Computed values

monoclinic HfO2 (space group P21/c), Mg on Hf's site next to Ta on Hf's site / HSE06 (remark: shallow levels aren't counted) / lowest charge at which the defect is stable: -3 e